## rhombohedral Al<sub>6</sub>C<sub>3</sub>N<sub>2</sub> [R-3m, No. 166], point defect Se<sub>N</sub>, site fraction 1/8
SevenNet-0 (machine-learned potential) results
ΔE<sub>sub</sub>: 1.84 eV

## cubic MnAu<sub>2</sub>Zn [Fm-3m, No. 225], (110) slab, slab thickness = 8.9 Å
WC results
remark: doubtful: it includes the strain energy of another functional's geometry
surface energy per unit area: 1.20 J m⁻²

## hexagonal Hf<sub>2</sub>PdAl<sub>3</sub> [P6<sub>3</sub>/mmc, No. 194], point defect Si<sub>Al</sub>, site fraction 1/18
r²SCAN+rVV10 results
density of electronic states g(E) within roughly 0.4 eV on either side of the Fermi level: 0.717 states/eV per atom

## monoclinic ordered Ta<sub>0.6</sub>Nb<sub>0.4</sub>W [P2/m, No. 10]
vdW-DF-C09 results
remark: doubtful
density of electronic states g(E) within roughly 0.2 eV on either side of the Fermi level: 0.651 states/eV per atom